We ran HSE12s on Pt3GeSi2 (space group C222) (remark: doubtful) and found that its calculated VBM–CBM gap is 0.00 eV.
We ran PBEsol+SOC on manganese(II) metasilicate (space group R-3) and found that its total magnetic moment per atom is 0.00 μB per atom.